Calculated properties

- orthorhombic CaVO3 (Pnma), (100) surface, 8.0 Å film: PBEsol (remark: doubtful) surface energy 1.2 J/m2
- LiMnF4 (P21/c), (010) surface, 11.6 Å film: HISS magnetic moment 0.7 μB/atom
- SrGe2As2, neutral Vac_Sr in a sheet, 35-atom cell: HSE06 electron affinity 4.8 eV
- MoOI2Cl2 (P1): revTPSS (remark: doubtful: it includes the strain energy of another functional's geometry) energy of mixing from MoOCl4 and MoOI4 in the I4 structure -1.413 meV/atom
- platinum nickel germanide PtNi6Ge (P-6m2), neutral Vac_Ni (site 1 of 2), 24-atom cell: PBEsol density of states within about 0.4 eV of the Fermi level 1.429 states/eV per atom, spin polarisation near the Fermi level -20.88 %, net spin moment of the cell 4.826 μB, largest spin moment on one atom 0.314 μB
- sodium lanthanum titanate (R3), neutral Ti_La, 40-atom cell: DD-r2SCANH (remark: doubtful) computed widest gap near the Fermi level 2.268 eV
- intermetallic Cu3NiAl4 (P4/mmm): MACE-MPA-0 (machine-learned potential) bulk modulus 135 GPa
- hafnium titanium carbide HfTi4C5 (I4/m), (110) facet, 9.8 Å film: r2SCAN-L work function 4.1 eV
- Li2SeI6 (R-3), two-dimensional crystal, 1 layer: rVV10 ionization potential 6.4 eV
- VTe2H (R3m), two-dimensional crystal, 3 layers: TASK hole mass (harmonic mean over directions) 0.344 m_e
- YSc2Al (P4/mmm), Hf substituting for Y, 1 in 8: HISS density of states within about 0.4 eV of the Fermi level 0.972 states/eV per atom
- silver bismuth telluride (R-3m), neutral Vac_Ag, 28-atom cell: PBEsol density of states within about 0.4 eV of the Fermi level 0.336 states/eV per atom
- intermetallic Ba4SrCa3 (P4/mmm), neutral Sr_i, 32-atom cell: MS-PBEl density of states within about 0.4 eV of the Fermi level 1.479 states/eV per atom
- intermetallic Ca3YAl8 (P3m1), neutral Vac_Ca (next to 12 Al, 3 Ca and 1 Y), 36-atom cell, from the pure elements: PBEsol formation energy 2.0 eV
- intermetallic HfPd4Zn5 (P4/mmm), (110) facet, 8.7 Å film: PBEsol surface energy 1.5 J/m2
- titanium vanadium antimonide TiV5Sb2 (P-4m2): BLYP density of states within about 0.4 eV of the Fermi level 1.180 states/eV per atom
- rubidium iridium oxide Rb3IrO4 (I4/mmm), Cl_O, 25% Cl: TM net spin moment of the cell 1 μB, largest spin moment on one atom 0.543 μB
- PtSbAs (P21/c), (100) surface, 12.5 Å film: r2SCAN work function 4.9 eV
- hafnium zirconium carbide Hf2ZrC3 (P-3m1): LDA density of states within about 0.4 eV of the Fermi level 0.153 states/eV per atom
- strontium bismuth vanadium oxide SrBiVO5 (P-1), neutral Va_V, 32-atom cell: vdW-DF2 net spin moment of the cell 1.002 μB, largest spin moment on one atom 0.334 μB
- manganese iron germanide MnFeGe (Pnma), (001) facet, 11.2 Å film: HSE06 (remark: doubtful: it includes the strain energy of another functional's geometry) surface energy 1.4 J/m2
- gold indium antimonide Au3In2Sb (Cmcm), (010) facet, 11.1 Å film: r2SCAN work function 4.3 eV
- Pb6SnSSe6 (Cm): HSEsol computed widest gap near the Fermi level 0.529 eV, computed gap between filled and empty levels 0.529 eV
- magnesium cyanamide, film with its surfaces parallel to the (11-20) planes, about 8 Å thick: LDA electron affinity 2.2 eV